Calculated properties

| Formula | Case | Functional | Remark | Result |
|---|---|---|---|---|
| amorphous InGaZnO4 (cooled at 3 K/ps) | O atom (neighbours Ga at 1.82 Å (which has 4 O), Zn at 1.91 Å (4 O), Ga at 1.92 Å (4 O); 2.49 Å from the defect) at interstitial H (charge -1; as H on metal; nearest metals Zn at 1.7 Å, Ga at 1.8 Å, Ga at 3.0 Å, Zn at 3.3 Å and Ga at 3.3 Å) | r²SCAN | not checked against measurements; a learned potential made the glass; usually not the lowest form at this charge; includes a lasting rearrangement of the glass; without the cell's charged background, about 0.2 eV higher per unit of positive charge; with the core hole its sign may differ | ΔEB(O 1s, initial state) with respect to the pristine-film O average -0.17 eV; O 1s binding energy shift in the initial-state approximation, relative to the same atom without the defect -0.55 eV |
| amorphous In-Ga-Zn-O (In:Ga:Zn = 1:3:2) | O atom (neighbours Ga at 1.86 Å (which has 4 O), Zn at 2.09 Å (4 O), In at 2.13 Å (5 O), In at 2.39 Å (6 O)), defect-free, melt-quenched sample 2 | r²SCAN | not checked against measurements; a learned potential made the glass | ΔEB(O 1s, initial state) with respect to the pristine-film O average -0.11 eV |